Relaxed structures from a DFT study of interstitial H at the Al core of the 30° Shockley partial in AlSb (F-43m)

They can include metastable forms and reference structures, such as a clean host or a free molecule. Learned potentials proposed many of the starting structures, and made any amorphous part.

The defect in the perfect supercell (Al288HSb288, charge -3), relaxed in r2SCAN:
577
Lattice="22.7057 -21.4071 0 22.7057 21.4071 0 0 0 17.4789" pbc="T T T"
Sb 22.705 -18.73 0
Al 25.228 -17.838 0
Sb 17.659 -15.161 0
Sb 25.229 -15.162 -0.001
Al 20.183 -14.27 0
Al 27.753 -14.27 0
Sb 12.613 -11.593 0.001
Sb 20.182 -11.594 -0.001
Sb 27.759 -11.594 0.001
Al 15.136 -10.702 0
Al 22.706 -10.704 -0.001
Al 30.289 -10.706 0.012
Sb 15.134 -8.026 -0.001
Al 10.087 -7.133 0.001
Al 17.657 -7.135 -0.002
Al 25.227 -7.136 -0.001
Al 32.792 -7.142 0.004
Sb 10.087 -4.457 0
Sb 25.226 -4.459 -0.002
Sb 32.795 -4.461 0
Sb 40.358 -4.455 0.002
Al 5.041 -3.566 0
Al 12.61 -3.565 -0.002
Al 27.75 -3.568 -0.001
Sb 5.043 -0.89 -0.001
Sb 27.749 -0.891 0
Sb 42.885 -0.891 0.002
Al -0.003 0 0.001
Al 7.566 0.003 -0.001
Al 30.272 0.002 0
Al 37.841 0.003 0.002
Sb 15.132 2.68 0
Sb 22.702 2.676 -0.002
Sb 30.272 2.678 0.001
Sb 37.841 2.68 0.001
Al 10.089 3.575 -0.001
Al 25.224 3.57 0
Al 32.794 3.572 0.002
Al 40.365 3.57 0.001
Sb 10.091 6.249 0.001
Sb 25.224 6.246 0.001
Sb 32.795 6.248 0.002
Al 12.617 7.144 0.003
Al 27.746 7.138 0.001
Al 35.318 7.139 0.002
Sb 12.587 9.819 0.012
Sb 20.188 9.823 0.013
Sb 27.748 9.814 0.002
Al 30.271 10.706 0.002
Sb 15.13 13.38 0.003
Sb 22.701 13.379 0.003
Sb 30.27 13.382 0.002
Al 17.655 14.274 0.001
Al 25.221 14.272 0.001
Sb 25.225 16.949 0.001
Al 20.177 17.838 0.004
Sb 16.396 9.746 2.077
Al 21.443 -17.837 2.185
Sb 21.444 -15.161 2.184
Sb 29.016 -15.159 2.183
Al 16.397 -14.269 2.185
Al 23.967 -14.27 2.184
Sb 16.397 -11.593 2.185
Sb 23.968 -11.594 2.183
Sb 31.565 -11.588 2.191
Al 11.35 -10.701 2.186
Al 18.92 -10.702 2.184
Al 26.492 -10.704 2.183
Sb 34.042 -8.05 2.18
Sb 11.349 -8.025 2.185
Sb 18.919 -8.026 2.183
Sb 26.489 -8.027 2.183
Al 13.872 -7.133 2.184
Al 21.442 -7.135 2.183
Al 29.014 -7.138 2.186
Al 36.543 -7.113 2.164
Sb 6.302 -4.459 2.186
Sb 13.872 -4.458 2.183
Sb 21.442 -4.46 2.182
Sb 29.012 -4.46 2.183
Sb 36.575 -4.439 2.175
Al 8.824 -3.566 2.185
Al 16.394 -3.565 2.182
Al 23.965 -3.567 2.183
Al 31.536 -3.568 2.184
Al 39.108 -3.569 2.199
Sb 1.26 -0.89 2.186
Sb 8.825 -0.891 2.184
Sb 16.394 -0.89 2.182
Sb 23.964 -0.891 2.183
Sb 31.534 -0.89 2.185
Sb 39.102 -0.89 2.186
Al 3.781 0.002 2.185
Al 11.346 0.003 2.183
Al 18.917 0.001 2.183
Al 26.487 0.001 2.184
Al 34.056 0.004 2.186
Al 41.624 0.003 2.187
Sb 3.784 2.678 2.184
Sb 11.345 2.676 2.183
Sb 18.916 2.675 2.183
Sb 26.486 2.678 2.185
Sb 34.056 2.681 2.186
Sb 41.626 2.679 2.186
Al 6.307 3.573 2.184
Al 13.864 3.576 2.185
Al 21.439 3.57 2.182
Al 29.009 3.57 2.186
Al 36.58 3.571 2.186
Sb 13.85 6.245 2.2
Sb 21.437 6.244 2.182
Sb 29.009 6.246 2.186
Sb 36.58 6.247 2.186
Al 8.834 7.146 2.192
Al 16.38 7.097 2.168
Al 23.959 7.139 2.185
Al 31.532 7.139 2.186
Sb 23.961 9.815 2.186
Sb 31.533 9.815 2.186
Al 18.876 10.701 2.201
Al 26.482 10.704 2.187
Sb 18.906 13.38 2.18
Sb 26.482 13.381 2.188
Al 21.424 14.269 2.183
Al 29.005 14.273 2.186
Sb 21.44 16.949 2.189
Al 23.96 17.84 2.186
Al 11.414 10.665 2.283
Al 22.706 -21.401 4.371
Sb 22.707 -18.726 4.37
Al 25.23 -17.836 4.369
Sb 17.659 -15.161 4.37
Sb 25.23 -15.16 4.368
Al 20.183 -14.27 4.369
Al 27.753 -14.269 4.367
Sb 12.612 -11.593 4.37
Sb 20.182 -11.594 4.368
Sb 27.756 -11.593 4.367
Al 15.136 -10.702 4.37
Al 22.706 -10.704 4.368
Al 30.284 -10.71 4.367
Sb 15.134 -8.026 4.369
Sb 22.704 -8.027 4.367
Sb 30.277 -8.029 4.367
Al 10.087 -7.134 4.37
Al 17.657 -7.134 4.368
Al 25.227 -7.136 4.367
Al 32.804 -7.138 4.368
Sb 10.087 -4.458 4.369
Sb 17.656 -4.458 4.367
Sb 25.227 -4.459 4.367
Sb 32.795 -4.459 4.369
Sb 40.379 -4.47 4.371
Al 5.04 -3.566 4.37
Al 12.61 -3.566 4.368
Al 20.18 -3.568 4.367
Al 27.75 -3.567 4.368
Al 35.317 -3.564 4.37
Sb 5.044 -0.889 4.369
Sb 12.61 -0.891 4.367
Sb 20.18 -0.892 4.367
Sb 27.749 -0.89 4.369
Sb 35.318 -0.886 4.371
Sb 42.891 -0.882 4.371
Al 7.567 0.007 4.369
Al 15.132 0.004 4.367
Al 22.701 0.002 4.368
Al 30.272 0.002 4.37
Al 37.842 0.003 4.371
Sb 7.573 2.684 4.368
Sb 15.13 2.678 4.367
Sb 22.701 2.678 4.369
Sb 30.272 2.678 4.37
Sb 37.841 2.68 4.371
Al 10.096 3.59 4.367
Al 17.653 3.574 4.367
Al 25.223 3.571 4.369
Al 32.794 3.572 4.371
Al 40.365 3.57 4.371
Sb 17.652 6.246 4.368
Sb 25.223 6.247 4.37
Sb 32.794 6.248 4.371
Sb 10.115 6.266 4.367
Al 20.177 7.138 4.369
Al 27.745 7.138 4.371
Al 35.318 7.138 4.371
Al 12.616 7.263 4.367
Sb 20.169 9.806 4.37
Sb 27.748 9.814 4.371
Sb 12.89 9.912 4.367
Al 22.686 10.697 4.371
Al 30.27 10.706 4.371
Al 15.9 10.98 4.368
H 17.476 11.542 4.367
Sb 22.689 13.377 4.371
Sb 30.27 13.382 4.37
Sb 15.069 13.496 4.369
Al 17.624 14.237 4.37
Al 25.212 14.269 4.371
Sb 25.223 16.947 4.371
Al 20.176 17.85 4.371
Sb 31.565 -11.588 6.543
Al 29.014 -7.138 6.549
Al 39.108 -3.569 6.543
Al 13.865 3.576 6.549
Sb 13.85 6.245 6.534
Al 8.834 7.146 6.542
Al 11.414 10.666 6.452
Al 18.878 10.7 6.54
Al 21.443 -17.837 6.555
Sb 21.444 -15.161 6.554
Sb 29.016 -15.159 6.551
Al 16.397 -14.269 6.555
Al 23.967 -14.27 6.553
Sb 16.397 -11.593 6.554
Sb 23.968 -11.594 6.552
Al 11.35 -10.701 6.555
Al 18.92 -10.702 6.553
Al 26.492 -10.704 6.551
Sb 34.043 -8.05 6.556
Sb 11.349 -8.025 6.555
Sb 18.919 -8.026 6.553
Sb 26.489 -8.027 6.551
Al 13.872 -7.133 6.554
Al 21.442 -7.135 6.552
Al 36.543 -7.113 6.574
Sb 6.302 -4.458 6.555
Sb 13.872 -4.458 6.553
Sb 21.442 -4.46 6.552
Sb 29.012 -4.46 6.553
Sb 36.575 -4.438 6.565
Al 8.824 -3.566 6.553
Al 16.394 -3.565 6.552
Al 23.965 -3.567 6.552
Al 31.536 -3.568 6.553
Sb 1.26 -0.89 6.555
Sb 8.825 -0.891 6.553
Sb 16.394 -0.89 6.552
Sb 23.964 -0.891 6.552
Sb 31.534 -0.89 6.555
Sb 39.102 -0.89 6.556
Al 3.781 0.002 6.554
Al 11.346 0.003 6.552
Al 18.917 0.001 6.552
Al 26.487 0.001 6.553
Al 34.056 0.004 6.555
Al 41.624 0.003 6.555
Sb 3.784 2.678 6.553
Sb 11.346 2.676 6.551
Sb 18.916 2.675 6.551
Sb 26.486 2.678 6.554
Sb 34.056 2.681 6.556
Sb 41.626 2.679 6.556
Al 6.307 3.573 6.551
Al 21.439 3.57 6.554
Al 29.009 3.57 6.555
Al 36.58 3.571 6.556
Sb 21.437 6.244 6.556
Sb 29.009 6.246 6.555
Sb 36.58 6.247 6.556
Al 16.38 7.097 6.568
Al 23.959 7.139 6.555
Al 31.532 7.139 6.556
Sb 23.962 9.815 6.555
Sb 31.533 9.815 6.556
Al 26.483 10.704 6.555
Sb 18.906 13.379 6.56
Sb 26.482 13.381 6.554
Al 21.424 14.269 6.558
Al 29.004 14.273 6.555
Sb 21.44 16.948 6.554
Al 23.96 17.839 6.556
Sb 16.397 9.746 6.659
Sb 22.705 -18.73 8.739
Al 25.228 -17.838 8.738
Sb 17.659 -15.161 8.74
Sb 25.229 -15.162 8.737
Al 20.182 -14.27 8.739
Al 27.753 -14.27 8.734
Sb 12.613 -11.593 8.74
Sb 20.182 -11.594 8.738
Sb 27.759 -11.594 8.733
Al 15.136 -10.702 8.739
Al 22.705 -10.704 8.736
Al 30.289 -10.706 8.722
Sb 15.134 -8.026 8.738
Sb 22.704 -8.028 8.736
Sb 30.268 -8.028 8.738
Al 10.087 -7.133 8.739
Al 17.657 -7.135 8.738
Al 25.227 -7.136 8.736
Al 32.792 -7.142 8.732
Sb 10.087 -4.457 8.738
Sb 17.657 -4.459 8.737
Sb 25.226 -4.459 8.737
Sb 32.795 -4.461 8.738
Sb 40.358 -4.456 8.739
Al 5.041 -3.566 8.74
Al 12.61 -3.565 8.738
Al 20.18 -3.568 8.736
Al 27.749 -3.568 8.736
Al 35.314 -3.553 8.744
Sb 5.043 -0.89 8.739
Sb 12.61 -0.89 8.736
Sb 20.18 -0.893 8.736
Sb 27.749 -0.891 8.738
Sb 35.315 -0.879 8.744
Sb 42.886 -0.891 8.74
Al -0.003 0 8.74
Al 7.566 0.003 8.738
Al 15.132 0.005 8.736
Al 22.702 0.001 8.738
Al 30.272 0.002 8.739
Al 37.841 0.003 8.74
Sb 7.567 2.678 8.737
Sb 15.132 2.68 8.734
Sb 22.702 2.676 8.738
Sb 30.272 2.678 8.74
Sb 37.841 2.68 8.741
Al 10.089 3.575 8.735
Al 17.66 3.56 8.744
Al 25.224 3.57 8.739
Al 32.794 3.572 8.74
Al 40.365 3.57 8.741
Sb 10.091 6.249 8.733
Sb 17.664 6.229 8.747
Sb 25.224 6.246 8.739
Sb 32.794 6.248 8.74
Al 12.617 7.144 8.731
Al 27.746 7.138 8.74
Al 35.318 7.138 8.74
Al 20.179 7.15 8.741
Sb 12.587 9.819 8.723
Sb 20.189 9.823 8.727
Sb 27.748 9.814 8.74
Al 22.704 10.701 8.748
Al 30.271 10.706 8.74
Sb 15.13 13.38 8.736
Sb 22.701 13.379 8.739
Sb 30.269 13.382 8.739
Al 17.656 14.273 8.739
Al 25.221 14.272 8.741
Sb 25.225 16.949 8.74
Al 20.177 17.838 8.738
Al 15.108 10.699 8.768
Al 21.442 -17.838 10.924
Sb 21.443 -15.162 10.924
Sb 29.011 -15.162 10.921
Al 16.397 -14.269 10.925
Al 23.966 -14.271 10.922
Sb 16.397 -11.593 10.924
Sb 23.968 -11.595 10.921
Sb 31.529 -11.593 10.922
Al 11.351 -10.701 10.924
Al 18.92 -10.702 10.924
Al 26.492 -10.704 10.917
Sb 11.349 -8.025 10.924
Sb 18.918 -8.026 10.922
Sb 26.486 -8.028 10.922
Sb 34.053 -8.027 10.922
Al 13.872 -7.133 10.923
Al 21.442 -7.136 10.921
Al 29.01 -7.137 10.922
Al 36.578 -7.137 10.919
Sb 6.304 -4.457 10.925
Sb 13.872 -4.457 10.922
Sb 21.442 -4.461 10.921
Sb 29.01 -4.459 10.922
Sb 36.576 -4.457 10.924
Al 8.826 -3.565 10.924
Al 16.395 -3.565 10.922
Al 23.965 -3.568 10.922
Al 31.535 -3.569 10.921
Al 39.1 -3.567 10.924
Sb 1.258 -0.892 10.925
Sb 8.827 -0.889 10.923
Sb 16.394 -0.89 10.921
Sb 23.965 -0.892 10.922
Sb 31.533 -0.89 10.924
Sb 39.101 -0.889 10.926
Al 3.78 0.001 10.924
Al 11.349 0.005 10.922
Al 18.919 -0.005 10.924
Al 26.488 0 10.923
Al 34.054 0.007 10.928
Al 41.624 0 10.925
Sb 3.782 2.677 10.923
Sb 11.35 2.68 10.92
Sb 18.922 2.668 10.927
Sb 26.487 2.677 10.923
Sb 34.055 2.683 10.927
Sb 41.625 2.677 10.925
Al 6.305 3.57 10.922
Al 13.874 3.573 10.92
Al 21.442 3.569 10.924
Al 29.01 3.569 10.924
Al 36.579 3.571 10.926
Sb 13.872 6.247 10.92
Sb 21.441 6.245 10.923
Sb 29.01 6.246 10.925
Sb 36.58 6.247 10.926
Al 8.83 7.137 10.918
Al 16.396 7.136 10.922
Al 23.963 7.137 10.925
Al 31.532 7.139 10.925
Sb 16.398 9.813 10.933
Sb 23.972 9.813 10.929
Sb 31.534 9.815 10.924
Al 11.348 10.701 10.916
Al 18.926 10.698 10.914
Al 26.491 10.705 10.928
Sb 18.915 13.377 10.925
Sb 26.486 13.381 10.925
Al 21.437 14.269 10.924
Al 29.008 14.274 10.925
Sb 21.439 16.947 10.925
Al 23.961 17.839 10.925
Sb 22.703 -18.731 13.109
Al 25.227 -17.839 13.108
Sb 17.659 -15.162 13.11
Sb 25.227 -15.163 13.107
Al 20.183 -14.271 13.109
Al 27.751 -14.271 13.107
Sb 12.612 -11.592 13.11
Sb 20.183 -11.595 13.108
Sb 27.746 -11.595 13.106
Al 15.136 -10.702 13.109
Al 22.708 -10.705 13.107
Al 30.268 -10.704 13.106
Sb 15.134 -8.026 13.108
Sb 22.702 -8.028 13.107
Sb 30.271 -8.026 13.107
Al 10.089 -7.133 13.109
Al 17.657 -7.135 13.107
Al 25.225 -7.137 13.107
Al 32.796 -7.136 13.107
Sb 10.088 -4.457 13.108
Sb 17.656 -4.459 13.107
Sb 25.226 -4.46 13.107
Sb 32.793 -4.458 13.108
Sb 40.36 -4.46 13.11
Al 5.041 -3.567 13.11
Al 12.611 -3.565 13.108
Al 20.181 -3.572 13.107
Al 27.749 -3.567 13.107
Al 35.317 -3.566 13.109
Sb 5.043 -0.891 13.109
Sb 12.611 -0.889 13.107
Sb 20.182 -0.898 13.107
Sb 27.748 -0.891 13.108
Sb 35.316 -0.888 13.11
Sb 42.885 -0.892 13.11
Al -0.003 0 13.11
Al 7.566 0.002 13.108
Al 15.134 0.003 13.106
Al 22.703 0 13.107
Al 30.271 0.001 13.109
Al 37.84 0.003 13.11
Sb 7.567 2.678 13.107
Sb 15.134 2.678 13.106
Sb 22.704 2.676 13.108
Sb 30.271 2.678 13.11
Sb 37.84 2.68 13.11
Al 10.09 3.572 13.106
Al 17.657 3.569 13.107
Al 25.226 3.569 13.109
Al 32.792 3.575 13.11
Al 40.365 3.569 13.11
Sb 10.089 6.247 13.106
Sb 17.658 6.244 13.107
Sb 25.227 6.244 13.11
Sb 32.794 6.25 13.111
Al 12.614 7.14 13.107
Al 20.18 7.138 13.108
Al 27.749 7.138 13.11
Al 35.318 7.139 13.11
Sb 12.609 9.816 13.107
Sb 20.178 9.814 13.109
Sb 27.755 9.813 13.111
Al 15.136 10.703 13.108
Al 22.702 10.703 13.11
Al 30.276 10.707 13.111
Sb 15.13 13.382 13.109
Sb 22.7 13.38 13.11
Sb 30.271 13.383 13.11
Al 17.655 14.268 13.109
Al 25.222 14.271 13.11
Sb 25.224 16.948 13.11
Al 20.178 17.838 13.11
Al 21.442 -17.838 15.294
Sb 21.443 -15.162 15.294
Sb 29.011 -15.162 15.292
Al 16.397 -14.269 15.294
Al 23.966 -14.271 15.293
Sb 16.397 -11.593 15.294
Sb 23.968 -11.595 15.293
Sb 31.528 -11.594 15.29
Al 11.351 -10.7 15.295
Al 18.92 -10.702 15.293
Al 26.492 -10.704 15.296
Sb 11.349 -8.025 15.294
Sb 18.919 -8.026 15.292
Sb 26.486 -8.027 15.291
Sb 34.053 -8.027 15.293
Al 13.872 -7.133 15.293
Al 21.442 -7.136 15.293
Al 29.009 -7.137 15.292
Al 36.578 -7.137 15.297
Sb 6.304 -4.457 15.294
Sb 13.872 -4.458 15.292
Sb 21.442 -4.461 15.292
Sb 29.01 -4.459 15.292
Sb 36.576 -4.457 15.294
Al 8.826 -3.565 15.293
Al 16.394 -3.566 15.292
Al 23.965 -3.568 15.292
Al 31.535 -3.569 15.295
Al 39.1 -3.567 15.296
Sb 1.258 -0.891 15.295
Sb 8.827 -0.889 15.293
Sb 16.394 -0.89 15.292
Sb 23.965 -0.892 15.292
Sb 31.533 -0.89 15.294
Sb 39.101 -0.889 15.295
Al 3.78 0.001 15.294
Al 11.349 0.005 15.292
Al 18.919 -0.005 15.289
Al 26.488 0 15.293
Al 34.054 0.007 15.292
Al 41.624 0 15.296
Sb 3.782 2.677 15.293
Sb 11.35 2.68 15.292
Sb 18.922 2.668 15.287
Sb 26.487 2.677 15.294
Sb 34.055 2.683 15.294
Sb 41.625 2.677 15.295
Al 6.305 3.57 15.292
Al 13.874 3.573 15.292
Al 21.442 3.569 15.292
Al 29.01 3.569 15.295
Al 36.579 3.571 15.295
Sb 13.872 6.247 15.293
Sb 21.441 6.245 15.294
Sb 29.01 6.246 15.296
Sb 36.58 6.247 15.295
Al 8.83 7.137 15.294
Al 16.396 7.136 15.293
Al 23.963 7.137 15.293
Al 31.532 7.139 15.296
Sb 16.398 9.813 15.283
Sb 23.972 9.813 15.291
Sb 31.535 9.815 15.297
Al 11.347 10.701 15.297
Al 18.926 10.698 15.305
Al 26.491 10.705 15.293
Sb 18.915 13.377 15.294
Sb 26.486 13.381 15.296
Al 21.437 14.269 15.296
Al 29.008 14.274 15.295
Sb 21.439 16.947 15.296
Al 23.961 17.839 15.296
Al 15.107 10.699 17.447
Sb 22.704 -8.028 17.477
Sb 30.268 -8.028 17.475
Sb 17.657 -4.459 17.477
Al 20.18 -3.568 17.477
Al 35.314 -3.553 17.474
Sb 12.61 -0.89 17.477
Sb 20.18 -0.893 17.477
Sb 35.315 -0.879 17.476
Al 15.132 0.005 17.477
Al 22.702 0.001 17.477
Sb 7.567 2.678 17.477
Al 17.66 3.56 17.47
Sb 17.664 6.229 17.468
Al 20.179 7.151 17.476
Al 22.703 10.701 17.473
